crystal  space group  system  theory  remark  result
hydroxylated α-Al2O3(0001), with 15.3 bridging OH per nm²  -  reaction O-H* + O-Zr(NMe2)3* → (O)2Zr(NMe2)2* + HNMe2 (later ligand exchange; following O-H* + Zr(NMe2)4 → O-Zr(NMe2)3* + HNMe2; the grafted Zr is bonded to one O and two OH of the surface), 1.37 nm² cell  rev-vdW-DF2//r2SCAN+rVV10  r2SCAN+rVV10 missed its lab check on barriers; the path ends above the lowest product, and the step's own rise may be far lower  overall reaction barrier, maximum energy rise from any state to a subsequent state, including product desorption 0.80 eV
zinc blende AlN with Sr on 8.33% of the cation sites and Ti on 8.33% of the cation sites  -  stress-free, one quasi-random Al40Sr4Ti4N48 cell  DFT-LDA  not checked against measurements  relative energy with respect to the wurtzite phase 44.8 meV per formula unit
substitutional La on the Ti site in an a-HfO2/a-SiO2 stack between TiN(001) electrodes with an excess of 1.7 O per nm²  -  interface 1 (with the amorphous HfO2), 0.6 Å from the electrode's outermost plane, site with 5 N + 1 O neighbours, 8.6×10¹³ per cm²  hybrid DFT (HSE06)  one site in one model  atoms-in-molecules (AIM) net charge on the lanthanum atom 1.85 e
N vacancy with 2 H atoms added near the interface between Al2O3 and Al0.25Ga0.75N(0001)  -  1.5 Å from the Al2O3/Ga-face Al0.25Ga0.75N(0001) interface (interface 1), on the Al0.25Ga0.75N side  DFT (r2SCAN)  one site in one model; the defect moves or rebonds away from this site; includes a wider rearrangement of the stack; a lower state of another sort isn't counted; an unsure charge correction; the passivant doesn't stay bonded at the defect; its depth differs with its charge; not checked against measurements  binding energy (positive if bound) relative to 2 separate atoms of interstitial H 5.0 Å into the Al0.25Ga0.75N (Fermi level at the VBM of Al0.25Ga0.75N) 1.01 eV
Al4Ca  I4/mmm  defect formed when C substituted on the Al site rearranges, started at the Al 4d position  DFT (r2SCAN)  a host atom left its site as it relaxed; may depend on the cell's size  defect relaxation volume (180-site supercell) -14.2 Å³; distance from the point-defect atom to the closest aluminum atom 1.96 Å; C distance from the center of its starting site 1.37 Å
surface reaction SiHCl3(a) → SiCl3(a) + H(a) on the Si termination of TaSi2(10-12) in the presence of 7.9 preadsorbed Si atoms per nm²  -  supercell area of 1.53 nm²  rev-vdW-DF2  not checked against measurements  ΔE_rxn (species adsorbed separately) -0.16 eV
second intermediate in the aqueous cleavage of the Si-Si bond of SiH(OSiH3)2-SiH3 (a cluster model of silicon's native oxide) by F⁻ with NH4⁺  -  3 further explicit waters, etchant at 1 mol/L, its parts already together, associative path; at this point: with the bond broken and a new group on the center  B3LYP-D4/C-PCM  -  d(Si–Si) for the bond to the leaving group 3.805 Å; length of the new Si-F bond 1.618 Å; angle between the newly bound group and the leaving group at the reaction center 161 degrees
baddeleyite-type HfO2  -  Lu_{Hf}-Lu_{Hf} pair, charge -1, spin 1/2, about C1 symmetry, nucleus: O with 2 Hf at 2.01 to 2.03 Å and 1 Lu at 2.25 Å, 2.79 Å from the atom with the most spin  r2SCAN on HSE06 geometries  this charge is never the stable one; in a test radical the isotropic part was over 25% off the all-electron value  isotropic hyperfine interaction with the oxygen-17 nucleus -5.10 MHz; uniaxial hyperfine constant b of the oxygen-17 nucleus (A∥ = a + 2b) -6.41 MHz
Co(CH2CHCH2)(CO)3* dissociation to Co(CO)3* and CH2CHCH2* on the Si-terminated CoSi2(111) surface at a precoverage of 6.1 I nm⁻²  -  supercell area of 1.49 nm²  rev-vdW-DF2  this method missed its lab check on clean surfaces' barriers; the barrier may be far too high, as the path may not begin at the reactant's lowest pose; the layer rearranges into a higher form than its reference, and a lower one may exist; the search may have missed a lower arrangement of the layer; a lower path may have been missed  activation energy (E_a) relative to the adsorbed reactant state 1.76 eV; transition-state energy referenced to the vapour-phase reactant 1.32 eV
low-cristobalite SiO2 (101) facet terminated by single silanols at 4.9/nm²  -  N atom (in C2H6GaN; bonded to 2 C and Ga; accepting an H bond from O) of the adsorbed product of the step O-Ga(NMe2)2* + H → O-Ga(NMe2)* + HNMe2 (earlier: Ga(NMe2)3 monomer binds at O-H and loses NMe2 as HNMe2), coverage 0.61 × 10¹⁴ cm⁻²  r2SCAN ΔSCF on r2SCAN+rVV10 geometries  not checked against measurements; the product may have lower forms  core-level N 1s binding-energy shift (relative to N bonded to 2 C and Ga in gaseous Ga(NMe2)3) 0.47 eV; initial-state part of the N 1s shift (relative to N bonded to 2 C and Ga in gaseous Ga(NMe2)3) 1.26 eV; final-state (screening) part of the N 1s shift (relative to N bonded to 2 C and Ga in gaseous Ga(NMe2)3) -0.79 eV
GaN:Hf (P63mc, [Hf] = 2.7×10²¹ cm⁻³, 6.25% of Ga sites)  -  periodic neutral impurities, r2SCAN lattice of the undoped host, spin-orbit coupling neglected  TASK on r2SCAN geometries  not checked against measurements  mean energy of the lowest Hf d level in the conduction band above the valence band edge 5.04 eV; bottom of the lowest Hf d level in the conduction band, above the valence band edge 4.82 eV; E_top − E_VBM of the lowest Hf d resonance in the conduction band 5.39 eV; filling fraction of the lowest-lying Hf d state in the conduction band 0.0 %; Hf weight of the lowest Hf d level in the conduction band 54 %
a regular O atom near the interface of SiO2 on Si0.5Ge0.5(001) strained to Si  -  0.5 Å into the amorphous SiO2 from interface 1, total charge +1, reaction: H in a bond of the channel → H on the interface's O  hybrid DFT (HSE06)  one path at one site in one model; not checked against measurements  reverse reaction barrier 1.35 eV
amorphous oxide with a metal composition of In:Ga:Zn = 3:2:1  -  O atom (neighbours Ga at 1.91 Å (which has 5 O), In at 2.06 Å (6 O), In at 2.18 Å (6 O), In at 2.32 Å (6 O); 2.36 Å from the defect) at an O vacancy (charge +2; the missing O was bonded to 3 In and 1 Zn; nearest metals In at 2.3 Å, In at 2.3 Å, Zn at 2.5 Å, In at 2.5 Å and Ga at 3.4 Å)  LAK on r2SCAN geometries  such values missed their lab check; a learned potential made the glass; includes a lasting rearrangement of the glass  ¹⁷O QCC (C_Q) 1.37 MHz; quadrupolar asymmetry parameter η_Q 0.25
baddeleyite (O2Zr)  -  F_{O}-Sc_{Zr} pair, charge +1, spin 1/2, on the O site with 3 Zr at a mean 2.09 Å, about C1 symmetry, nucleus: Zr with 7 O at 2.05 to 2.24 Å, 2.19 Å from the atom with the most spin  DD-PBE0 on HSE06 geometries  the isotropic part lacks core polarization  ⁹¹Zr anisotropic hyperfine coupling constant b (A∥ = a + 2b) 0.58 MHz
diamond cubic Si  -  In_{Si}-In_{Si} pair, spin state with total moment 0 μB for defect charge 0 and 1 μB for defect charge -1  hybrid DFT (HSE06)  -  mass-weighted atomic displacement between the relaxed 0 and -1 charge states 2.16 amu^½ Å; largest atom displacement on changing charge state, 0/-1 0.13 Å
reaction Rh(cyclo[CCH2CH2CHCHCH2CH2CH])(acac)* → Rh(acac)* + cyclo[CCH2CH2CHCHCH2CH2CH]* on Rh(100)  -  acac: acetylacetonate  r2SCAN+rVV10//rev-vdW-DF2  this method puts whole depositions too far uphill  ΔE_rxn (species adsorbed separately) 0.21 eV